Simulation summary

An O atom (bonded to 3 In and 1 Zn; 3.31 Å from the defect) at an O vacancy holding one H (charge +1; as H on metal; the missing O was bonded to 2 In and 1 Ga; nearest metals Ga at 2.0 Å, In at 2.4 Å, In at 2.7 Å, In at 3.1 Å and In at 3.3 Å) in amorphous 10:1:1 indium-gallium-zinc oxide was studied in LAK on r2SCAN geometries (remark: such values missed their lab check; a learned potential made the glass), where its quadrupole coupling C_Q of ¹⁷O equals 1.17 MHz.
An O atom (bonded to 2 Ga at 1.80 to 1.82 Å) in amorphous 1:3:2 indium-gallium-zinc oxide (defect-free, quenched sample 7) was studied in DFT (r2SCAN) (remark: such values missed their lab check; a learned potential made the glass), where its quadrupole coupling C_Q of ¹⁷O equals 5.93 MHz and its field-gradient asymmetry η equals 0.71.
Within LAK on r2SCAN geometries, an O atom (bonded to 2 Ga and 1 Zn; 2.77 Å from the defect) at interstitial H (charge -1; as a hydroxyl; nearest metals Zn at 2.5 Å, Ga at 2.6 Å, In at 2.7 Å, Zn at 2.8 Å and Ga at 3.0 Å) in amorphous InGaZnO4 of low density (5.53 g/cm³) (remark: such values missed their lab check; a learned potential made the glass; the structure isn't a minimum in HSE06; metals trap two of the electrons, and in HSE06 such forms are almost never as stable as charge +1; includes a lasting rearrangement of the glass) is found to have a quadrupole coupling C_Q of ¹⁷O of 4.68 MHz.
Within DFT (r2SCAN), an O atom (bonded to 3 In; 3.89 Å from the defect) at an O vacancy holding one H (charge -1; as H on metal; the missing O was bonded to 1 In, 1 Ga and 1 Zn; nearest metals Ga at 1.8 Å, Zn at 2.0 Å, In at 2.5 Å, Zn at 3.0 Å and Zn at 3.3 Å) in amorphous 2:1:2 indium-gallium-zinc oxide (remark: such values missed their lab check; a learned potential made the glass; it may ionize in a larger cell; metals trap two of the electrons, and in HSE06 such forms are almost never as stable as charge +1; includes a lasting rearrangement of the glass) is found to have a quadrupole coupling C_Q of ¹⁷O of 4.87 MHz and a field-gradient asymmetry η of 0.35.
Within LAK on r2SCAN geometries, an O atom (bonded to 3 Ga; 3.89 Å from the defect) at an O vacancy holding two H (charge +2; as one H on metal and a hydroxyl; the missing O was bonded to 1 In and 2 Ga; nearest metals In at 2.0 Å, Ga at 2.2 Å, Ga at 2.2 Å, Ga at 3.2 Å and In at 3.3 Å) in amorphous In-Ga mixed oxide with a molar In-to-Ga ratio of 1:1 (remark: such values missed their lab check; a learned potential made the glass; the structure isn't a minimum in HSE06) is found to have a quadrupole coupling C_Q of ¹⁷O of 6.35 MHz.
An O atom (bonded to 3 In at 2.02 to 2.11 Å) in amorphous In-Ga-Zn oxide (In:Ga:Zn = 5:1:3) (defect-free, quenched sample 2) was studied in DFT (r2SCAN) (remark: such values missed their lab check; a learned potential made the glass), where its quadrupole coupling C_Q of ¹⁷O equals 4.28 MHz and its field-gradient asymmetry η equals 0.66.
An O atom (bonded to 2 In, 1 Ga and 1 Zn; 2.79 Å from the defect) at an O vacancy holding one H (charge -1; as H on metal; the missing O was bonded to 1 In, 1 Ga and 1 Zn; nearest metals In at 2.2 Å, In at 2.6 Å, Ga at 3.3 Å, Zn at 3.6 Å and Ga at 3.8 Å) in amorphous 2:1:1 indium-gallium-zinc oxide was studied in DFT (r2SCAN) (remark: such values missed their lab check; a learned potential made the glass; it may ionize in a larger cell; metals trap two of the electrons, and in HSE06 such forms are almost never as stable as charge +1; includes a lasting rearrangement of the glass), where its quadrupole coupling C_Q of ¹⁷O equals -1.11 MHz and its field-gradient asymmetry η equals 0.58.
Within HSE06 on r2SCAN geometries, an O atom (bonded to 1 In, 2 Ga and 1 Zn at 1.89 to 2.45 Å) in amorphous In-Ga-Zn oxide (In:Ga:Zn = 2:2:1) (defect-free, quenched sample 4) (remark: such values missed their lab check; a learned potential made the glass) is found to have a quadrupole coupling C_Q of ¹⁷O of 3.71 MHz.